First-principles data

| compound | system | functional | remark | Et − Ev (+1/-1), SnO [eV] |
|---|---|---|---|---|
| interstitial H near the interface of amorphous Al2O3 on SnO(001) | 0.4 Å from interface 1 in a-Al2O3, bonded to 1 O for q = +1 and to 1 Sn for q = -1 | r2SCAN+rVV10 | one site in one model; one charge is only metastable; its depth differs with its charge; the same calculation in HSE06 missed its lab check | 0.51 |